r²SCAN predicts that W(O) Σ3 (111)/[1-10] symmetric tilt grain boundary, bcc W host with O at the boundary (solute at the most compressed W site of the GB, 1 atom per 0.70 nm²) (remark: this method missed its lab check; the solute relaxes over 1 Å off that site) has a segregation energy relative to an interstitial site in bulk W (negative = favorable segregation) of -2.35 eV.